Computed values

Q: What does r2SCAN+rVV10 give for the reaction HfCpCl3 → Hf(C5H5)Cl2* + Cl* (HfCpCl3 = trichloro(cyclopentadienyl)hafnium) at a full inhibitor layer of acetic acid (bound by AcOH → C2H3O2* + ½ H2; 6.7 per nm²) on clean copper (111) surface (surface cell area 1.48 nm²) (remark: an unconfirmed saddle; the inhibitors move aside, over an unknown barrier)?
A: The q_Bader of the reacting Hf atom at the transition state is 2.45 e and the q_Bader of the reacting Cl atom at the transition state is -0.59 e.